Q: What does DFT-LDA give for Mg2Zn2SeTe3 (Cm) (remark: doubtful: it includes the strain energy of another functional's geometry)?
A: The formation enthalpy is -0.66 eV per atom.

Task: estimate the r2SCAN meta-GGA result for Bi2CoO6 (No. 162) ([0001] axis strained uniaxially by +2.4%).
Answer: lowest zone-center optical phonon frequency (negative if imaginary) 33.97 cm^-1

Q: What does r2SCAN meta-GGA give for Ag6AuCu2Sn3 (No. 12)?
A: The density of states N(E) averaged over approximately EF ± 0.4 eV is 0.298 states/eV per atom, the Voigt–Reuss–Hill shear modulus is 23.24 GPa, the Hill-averaged Young's modulus is 64.62 GPa, the ω_max(Γ) of the simulation cell is 164.8 cm^-1, the ν_VRH is 0.390 and the longitudinal wave velocity of the polycrystalline aggregate is 3.538 km/s.

Task: estimate the DFT-LDA result for ordered YP0.5Sb0.5 (No. 123).
Answer: density of states N(E) averaged over approximately EF ± 0.2 eV 0.111 states/eV per atom, Voigt–Reuss–Hill shear modulus 51.85 GPa, Hill-averaged Young's modulus 128.4 GPa, stiffness matrix element C11 146.5 GPa, stiffness matrix element C12 75.56 GPa and stiffness matrix element C13 21.99 GPa